Calculated properties

SrTiO3 [Amm2], at 1.5 GPa
functional: PBEsol
longest Sr–neighbour distance in the first coordination sphere: 2.775 Å
volumetric strain: -0.905 %